formula & symmetry & case & method & energy relative to the unstrained cell [meV/atom] & uniaxial stress, positive in tension [GPa] \\
\hline
LiInTe2 & P-3m1 & -0.75% uniaxial strain along [11-20] & MS1 & 0.295 & -0.393 \\